First-principles data

Sb2F13 (space group P-1) / r2SCAN+rVV10 / electrons per atom (filled shells, Sb 5s): 0.6 / band centre from the Fermi level (filled shells, Sb 5s): -6.78 eV / electrons per atom (filled shells, Sb 5p): 0.8 / band centre from the Fermi level (filled shells, Sb 5p): -3.49 eV / electrons per atom (filled shells, F 2p): 5.4 / band centre from the Fermi level (filled shells, F 2p): -1.65 eV
Ba11Ta6S26 (space group P1) / hybrid DFT (HSE06) / calculated band gap: 1.40 eV
In3PtCa3Ge2 (space group P-62m) / DFT (r2SCAN) / colour CIELAB (L*): 80 / colour CIELAB (a*): -4 / colour CIELAB (b*): 1 / colour CIELAB (C*): 5
neptunocene (C16H16Np) / hybrid DFT (HSE06) / calculated band gap: 2.49 eV
terbium tetraboride (space group P4/mbm) / DFT (r2SCAN) / resistivity times mean free path along worst axis: 41.1 ×10⁻¹⁶ Ω m²
PtFeSc2C (space group P4/mmm) / DFT (r2SCAN) / reflectance (450 nm): 44 % / reflectance (550 nm): 45 % / reflectance (633 nm): 44 % / reflectance (650 nm): 45 %
C26H10N4S4 (space group P-1) / DFT (r2SCAN) / r2SCAN gap without the coupling: 0.54 eV
PdRuNiTa (space group Pmmm) / DFT (r2SCAN) / site moments (Ta): -0.07 μB / site moments (Ni): 0.43 μB / site moments (Ru): 0.23 μB / site moments (Pd): 0.10 μB
FeTa4Si (space group P4/mcc) / DFT (r2SCAN) / nearest neighbours (Fe–Fe): 2.47 Å / nearest neighbours (Si–Si): 2.47 Å / nearest neighbours (Ta–Fe): 2.60 Å
Zn2AuInS4 (space group I-42m) / DFT (r2SCAN) / electron mass (in the ab plane): 0.14 m_e / electron mass (along c): 0.16 m_e
C7H4F2O2 (space group P2_1/c) / r2SCAN+rVV10 shifted to the HSE06 gap / onset of direct absorption at 1 per μm: 4.31 eV / calculated onset above band gap: 0.20 eV / onset of direct absorption at 10 per μm: 4.37 eV / direct absorption at 589 nm: 0.00 per μm / efficiency of an ideal solar cell 0.5 μm thick by direct absorption: 0.0 %
VMn2Br6 (space group C2/m) / r2SCAN+U+rVV10 / volume: 26.5 Å³/atom
Cs2BeSe2 (space group Cmmm) / r2SCAN+rVV10 / field gradient Vzz (Cs): 2.37 ×10²¹ V/m² / field gradient's asymmetry (Cs): 0.60 / quadrupole coupling size (Cs): 0.196 MHz / highest NQR line (Cs): 0.041 MHz / field gradient Vzz (Be): -1.29 ×10²¹ V/m² / field gradient's asymmetry (Be): 0.00
LiRb2PS4 (space group Fddd) / r2SCAN+rVV10 / hole mass (along b): 1.4 m_e / hole mass (along a): 1.5 m_e / hole mass (along c): 6.2 m_e
Ir2Rh4Zr2B (space group I4/mmm) / DFT (r2SCAN) / electrons per atom (filled shells, Zr 4d): 2.8 / band centre from the Fermi level (filled shells, Zr 4d): -3.16 eV / electrons per atom (filled shells, Rh 4d): 8.2 / band centre from the Fermi level (filled shells, Rh 4d): -3.05 eV / electrons per atom (filled shells, Ir 5d): 7.9 / band centre from the Fermi level (filled shells, Ir 5d): -3.27 eV
CoCuF5 (space group C2/c) / r2SCAN+U / energy above hull: 16 meV/atom / density: 4.12 g/cm³